Simulation summary

r2SCAN meta-GGA predicts that 1T-vanadium diselenide in P$\bar{3}$m1 has a net magnetization of 0.36 μ_B/atom.
DFT (PBEsol) gives NiCo2Pt in P4/mmm a net magnetization of 1.17 μ_B/atom.
DFT (PBEsol) predicts that F$_{6}$MoNaTl$_{2}$ in Fm$\bar{3}$m (biaxially strained by +2% in the (111) plane, cell otherwise fixed) has a net magnetization of 0.30 μ_B/atom.
r2SCAN meta-GGA predicts that L21 AlCo$_{2}$Cr (+2% isotropic strain within the (001) plane) has a net magnetization of 0.75 μ_B/atom. In experiments on unstrained AlCo2Cr (Fm-3m), the saturation moment per atom is 0.388 μB (ground state).
HSE12s predicts that FeGa2Te4 in P-42m (remark: not the ground state) has a net magnetization of 0.57 μ_B/atom.
r2SCAN50 predicts that FeI$_{4}$Na in I$\bar{4}$ has a net magnetization of 0.00 μ_B/atom.
PBEsol+U gives CuFr$_{2}$I$_{6}$Mo in Fm$\bar{3}$m (pressure: 1 GPa) (remark: not the ground state) a net magnetization of 0.30 μ_B/atom.
LDA (VWN) gives Gd$_{3}$SeTe$_{2}$ in P$\bar{3}$m1 (remark: not the ground state) a net magnetization of 3.39 μ_B/atom.
DFT-LDA predicts that VPbO2 in R-3m (-2% uniaxial strain along [11-20]) has a net magnetization of 0.44 μ_B/atom.
DFT-LDA predicts that Fe2Co in P-3m1 (+1.5% biaxial strain in the (0001) plane) has a net magnetization of 2.27 μ_B/atom.
DFT (PBEsol) gives GdAg2Si2 in I4/mmm a net magnetization of 0.00 μ_B/atom.
rVV10+SOC gives CrSeTe in P3m1 a net magnetization of 0.80 μ_B/atom.